First-principles data

aqueous conversion of [CuI2(H2O)]⁻ (distorted trigonal planar, singlet) to [CuI2(H2O)2]⁻ (tetrahedral, singlet), liquid water as the balancing species
functional: r²SCAN-D4/SMD//B3LYP-D4 with no outer waters
remark: not checked against measurements
ΔG° at 25 °C: 12.1 kJ/mol